{"compound": "Ge5 Si1 Sn2", "space_group": "Fmm2, No. 42", "method": "SevenNet-l3i5+D3(BJ) (machine-learned potential)", "energy difference ΔE with respect to the I-4 ordered configuration [meV atom⁻¹]": 2.875}
{"compound": "Ag2 Cd1 Ge1 Se4", "space_group": "Fmm2, No. 42", "method": "AM05", "remark": "doubtful: it includes the strain energy of another functional's geometry", "energy difference ΔE with respect to the I-4 ordered configuration [meV atom⁻¹]": 7.322}
{"compound": "silver indium aluminum selenide Ag2InAlSe4", "space_group": "Fmm2, No. 42", "method": "PBEsol", "energy difference ΔE with respect to the I-4 ordered configuration [meV atom⁻¹]": 18.12}
{"compound": "GaAl2BN4", "space_group": "Aem2", "method": "MS2", "remark": "doubtful: it includes the strain energy of another functional's geometry", "energy difference ΔE with respect to the I-4 ordered configuration [meV atom⁻¹]": 2.260}